Computed values

Compound	Symmetry	System	Theory	Remark	Result
indium gallium oxide (amorphous, 3 In per 1 Ga)	-	In atom (bonded to 5 O; to 6 O without the defect; 2.62 Å from the defect) at interstitial H (charge +1; as a hydroxyl; nearest metals In at 2.6 Å, In at 2.6 Å, In at 2.6 Å, In at 2.8 Å and In at 3.2 Å)	r²SCAN	such values missed their lab check, which had only other elements; a learned potential made the glass; includes a lasting rearrangement of the glass	¹¹⁵In quadrupole coupling C_Q (eQV_zz/h) 186 MHz; EFG tensor asymmetry 0.75
indium gallium oxide (amorphous, 2 In per 1 Ga)	-	In atom (bonded to 6 O; 2.76 Å from the defect) at interstitial H (charge +1; as a hydroxyl; nearest metals In at 2.5 Å, In at 2.5 Å, In at 2.8 Å, In at 3.0 Å and In at 3.1 Å)	LAK on r²SCAN geometries	such values missed their lab check, which had only other elements; a learned potential made the glass; the sign means little, as η is near 1	¹¹⁵In quadrupole coupling C_Q (eQV_zz/h) 273 MHz
a-In-Hf-Zn-O (In:Hf:Zn = 3:1:2) containing an H_i defect	-	charge -1, H coordinated by In at 1.79 Å and Hf at 2.11 Å, nearest-neighbour O of H at 2.38 Å	r²SCAN	a learned potential made the glass; this method's wavenumbers just missed their lab check	highest harmonic wavenumber of H 1672 cm^-1; q$_{Bader}$(H) -0.48 e
amorphous In-Ga-Zn oxide (In:Ga:Zn = 4:2:3)	-	Zn atom (bonded to 4 O; 3.68 Å from the defect) at an O vacancy holding one H (charge -1; as H on metal; the missing O was bonded to 1 In, 1 Ga and 1 Zn; nearest metals Ga at 1.8 Å, Zn at 2.5 Å, In at 2.6 Å, Zn at 3.0 Å and In at 3.5 Å)	r²SCAN	such values missed their lab check; a learned potential made the glass; it may ionize in a larger cell; metals trap two of the electrons, and in HSE06 such forms are almost never as stable as charge +1	nuclear quadrupole coupling constant C_Q of ⁶⁷Zn 25.8 MHz; EFG tensor asymmetry 0.43
ZrSiO4	I41/amd	vacancy of O next to a vacancy of Si, charge -1, spin 1/2, about C1 symmetry, nucleus: O with 2 Zr at 1.92 to 2.00 Å, 2.6 Å from the atom with the most spin	DD-PBE0 on HSE06 geometries	this charge is never the stable one	¹⁷O hyperfine coupling (A$_{xx}$ + A$_{yy}$ + A$_{zz}$)/3 -9.20 MHz; anisotropic ¹⁷O hyperfine coupling constant b (A∥ = a + 2b) -3.61 MHz; e²qQ/h for ¹⁷O 1.72 MHz; Voronoi atomic spin population ρ 0.018 electrons
low-density amorphous structure of InGaZnO$_{4}$ at 5.24 grams per cubic centimetre	-	O atom (bonded to 3 In and 1 Zn; 3.37 Å from the defect) at an O vacancy with one H 4.2 Å away (charge -1; as H on metal; the missing O was bonded to 2 In and 1 Zn; the metals nearest to the vacant site are In at 1.6 Å, In at 1.8 Å, Zn at 2.2 Å, Zn at 2.6 Å and In at 3.4 Å)	LAK on r²SCAN geometries	such values missed their lab check; a learned potential made the glass; metals trap two of the electrons, and in HSE06 such forms are almost never as stable as charge +1; the sign means little, as η is near 1	¹⁷O quadrupolar coupling constant C_Q -3.28 MHz
reaction ScCp2Cl* + H* → ScCpCl* + CpH* on Al/Sc-terminated Al3Sc(111) precovered with 10.3 H per nm²	-	2.03 nm² surface supercell	harmonic transition-state theory on rev-vdW-DF2	this method missed its lab check on clean surfaces' barriers; only an estimate, as no saddle converged; may be too fast, as any rise to the separated fragments isn't counted	log10 of the forward rate constant in site⁻¹ s⁻¹ at 200 °C and unit coverages -2.9; log10 of the forward rate constant in site⁻¹ s⁻¹ at 300 °C and unit coverages -0.2; log10 of the forward rate constant in site⁻¹ s⁻¹ at 400 °C and unit coverages 1.7
solution-phase reaction H$_{2}$O$_{2}$ + Ge(OH)(OGeH$_{3}$)$_{3}$ → Ge(OH)(OOH)(OGeH$_{3}$)$_{2}$ + GeH$_{3}$(OH) (solvent: water)	-	un-ionized molecules at 1 M in pure water, without explicit solvation	PBE0-D3(BJ)/SMD//B3LYP-D4	checked against only a few measurements	Gibbs free energy change for the reaction at 25 °C 16.4 kJ/mol
InAlP2	P-4m2	La on In's site	HSE06	-	sole stable charge state 0.00 e
indium zinc oxide (amorphous, 1 In per 5 Zn)	-	O atom (bonded to 4 Zn; 3.76 Å from the defect) at interstitial H (charge +1; as a hydroxyl; nearest metals Zn at 2.3 Å, Zn at 2.4 Å, In at 2.5 Å, In at 2.7 Å and Zn at 2.9 Å)	r²SCAN	not checked against measurements; a learned potential made the glass; without the cell's charged background, about 0.2 eV higher per unit of positive charge; with the core hole its sign may differ	initial-state ΔBE(O 1s) vs. the O mean in the defect-free film 0.20 eV; initial-state oxygen 1s core-electron binding energy minus that of the same atom without the defect 0.03 eV
regular network La-O bond near the interface of a-HfO$_{2}$ with an a-La$_{2}$O$_{3}$ overlayer	-	0.9 Å into the amorphous HfO2 from interface 1, total charge 0, reaction: La-O + H2 → La-H + H-O	r²SCAN + harmonic transition-state theory	one path at one site in one model; the H2 is bound to the site; only H's modes are counted, with one too many at the saddle; no tunnelling; not checked against measurements	hydrogen-to-deuterium isotope effect on the forward reaction rate at 125 °C 1.3; hydrogen-to-deuterium isotope effect on the forward reaction rate at 400 °C 1.2; factor by which the reverse reaction is faster with hydrogen than with deuterium at 125 °C 1.8; factor by which the reverse reaction is faster with hydrogen than with deuterium at 400 °C 1.3
alpha-aluminum(III) oxide	-	Ni$_{\mathrm{i}}$ defect, total magnetic moment 1 μB for q = +3 and 2 μB for q = +2	DD-r²SCAN	such values missed their lab check	photon energy of vertical emission on electron capture at charge +3, if radiative 7.44 eV; E$_{abs}$ for hole photoemission to the valence band from q = +3 (vertical) 2.71 eV
gallium zinc oxide (amorphous, 5 Ga per 1 Zn)	-	60 Ga atoms, defect-free, melt-quenched sample 7	LAK on r²SCAN geometries	such values missed their lab check; a learned potential made the glass	average absolute nuclear quadrupole coupling constant C_Q of ⁷¹Ga across all sites 16.9 MHz; mean absolute ⁷¹Ga C_Q of the 41 GaO4 sites 16.3 MHz; mean absolute ⁷¹Ga C_Q of the 16 GaO5 sites 17.4 MHz; mean absolute ⁷¹Ga C_Q of the 3 GaO6 sites 22.1 MHz
the reaction cyclo[CH2CH2CH2CH2CH2]* → cyclo[CH2CH2CH2CH2CH]* + H* on Al/Cu-terminated η2-CuAl(001) (axes b < c < a)	-	-	rev-vdW-DF2	this method missed its lab check	transition-state energy relative to the adsorbed reactant 1.25 eV; apparent activation energy relative to the gas-phase reactant 0.84 eV
the aqueous cleavage of the Ge-O bond of GeH2(SiH3)-OH (a cluster model of SiGe) by F⁻	-	3 further explicit waters, etchant at 1 mol/L, associative path	LC-ωPBE-D3(BJ)/SMD//B3LYP-D4	this method missed its lab check	Gibbs free energy of the intermediate (adduct) relative to the separated reactants at 25 °C 50.6 kJ/mol; free energy of the product complex with respect to the isolated reactants at 25 °C 87.5 kJ/mol
cubic Y2O3	Ia-3	Hf on Y's site next to a vacancy of Y, charge -1, spin 1/2, on the Y site with 6 O at a mean 2.28 Å and the Y site with 6 O at a mean 2.28 Å, about C1 symmetry, nucleus: O with 3 Y at 2.14 to 2.21 Å, 3.18 Å from the atom with the most spin	HSE06	this charge is never the stable one	¹⁷O hyperfine coupling (A$_{xx}$ + A$_{yy}$ + A$_{zz}$)/3 -3.35 MHz; anisotropic ¹⁷O hyperfine coupling constant b (A∥ = a + 2b) -4.02 MHz; e²qQ/h for ¹⁷O -1.44 MHz; asymmetry parameter of the electric-field-gradient (EFG) tensor 0.05; Voronoi atomic spin population ρ 0.023 electrons; atomic s spin population ρ$_{s}$ (PAW sphere) 0.001 electrons
InAs:Ca (F-43m, N_Ca = 5.6×10²⁰ cm⁻³, 3.12% of In sites)	-	neutral dopant superlattice, r2SCAN+rVV10 cell parameters of the undoped host	r²SCAN	not checked against measurements	mean linear strain ε$_{lin}$ if the fixed-cell constraint were released 0.234 %; (Δa/a)/N$_{dopant}$ 4.21 Å^3; calculated band gap change due to dopant-induced lattice strain alone -0.039 eV
amorphous oxide with a metal composition of In:Ga:Zn = 3:2:1	-	O atom (bonded to 3 In and 1 Ga; 3.56 Å from the defect) at interstitial H (charge +1; as a hydroxyl; nearest metals In at 2.6 Å, In at 2.7 Å, In at 2.7 Å, Ga at 2.8 Å and In at 3.0 Å)	LAK on r²SCAN geometries	such values missed their lab check; a learned potential made the glass	¹⁷O quadrupolar coupling constant C_Q -3.63 MHz
bare GaN(10-10)	-	C atom (bonded to 3 H and Al; one of 2 alike) of intact adsorbed AlMe2Cl, coverage 1.01 per nm²	HSE06 ΔSCF on r²SCAN+rVV10 geometries	its lab check passed, but had no case like this; at best metastable, as a reacted form is lower	C 1s binding energy (referenced to the vacuum level of the adsorbate-free surface, calibrated to one measured line) 287.84 eV
PtSSe (Se-Pt-S upward) on SnS$_{2}$, AbC AcB stacked heterobilayer	-	anion positions in capital letters, lowest plane first, strained to remove the lattice mismatch	optB86b-vdW	not checked against measurements	valence band edge E$_{v}$ relative to the vacuum above the top surface -6.503 eV; vacuum-aligned CBM (top-side vacuum reference) -5.987 eV
monoclinic hafnium(IV) oxide	P2$_{1}$/c	Al$_{\mathrm{Hf}}$-Y$_{\mathrm{Hf}}$ pair, charge state -2	r²SCAN	-	atoms-in-molecules (AIM) charge of one oxygen atom 0.8 Å from the defect's center -1.45 e; atoms-in-molecules (AIM) charge of one oxygen atom 2.2 Å from the defect's center -1.38 e; atoms-in-molecules (AIM) charge of one oxygen atom 2.3 Å from the defect's center -1.40 e; atoms-in-molecules (AIM) charge of one oxygen atom 2.5 Å from the defect's center -1.37 e; atoms-in-molecules (AIM) charge of one hafnium atom 2.8 Å from the defect's center 2.62 e; atoms-in-molecules (AIM) charge of one hafnium atom 3.0 Å from the defect's center 2.64 e
gaseous CoBr(CO)2	-	name: bromodicarbonylcobalt	binary-encounter-Bethe (BEB) theory on G0W0 levels//ωB97X-D3(BJ)	not checked against measurements	total electron-impact ionization cross section at 70 eV 13.3 Å²; total electron-impact ionization cross section at 100 eV 13.5 Å²; total electron-impact ionization cross section at 200 eV 11.6 Å²; total electron-impact ionization cross section at 500 eV 7.40 Å²; total electron-impact ionization cross section at 1000 eV 4.66 Å²
five-coordinate site of ScF$_{3}$(100)	-	ligand transfer F* + AlCl(CH3)2 → CH3* + AlFCl(CH3), which hands CH3 to a top Sc atom (originally bonded to 5 F; already with 2 CH3 in place of as many F), surface unit cell of 1.62 nm²	HSE06-D3(BJ)//r²SCAN+rVV10	r2SCAN+rVV10 missed its lab check on barriers; a lower path may exist; other bonds change too	energy barrier of the back reaction from the adsorbed products 0.09 eV
clean (110) face of TiO$_{2}$ in the rutile structure	-	surface Ti atom (bonded to 5 O, and to N of the adsorbate; 0.7 Å below the adsorbate-free surface's top heavy atom) beside the adsorbed product of the step SiH3(NiPr2) → SiH3* + NiPr2*, adsorbed at an areal density of 0.87/nm²	PBEsol ΔSCF on r²SCAN+rVV10 geometries	its lab check passed, but had no case like this; its calibration, in a metal, may not carry over; the product may have lower forms; less sure for a transition metal in a compound	Ti 2p3/2 binding energy (referenced to the vacuum level of the adsorbate-free surface, calibrated to one measured line) 462.78 eV